DFT results

At the RPBE level, the (111) facet of CaOs2B2 in Fddd, #70 (remark: on (111), nearest to B and Os) shows a dissociative adsorption barrier of gas-phase N2 (RPBE) of 0.46 eV, a ΔE‡(N2* dissociation, RPBE) of 1.66 eV, a RPBE energy of the N2 dissociation transition state relative to the gas-phase molecule and clean surface of 0.46 eV and a dissociative chemisorption energy of N2 with fragments on neighbouring sites at the RPBE level of -1.19 eV.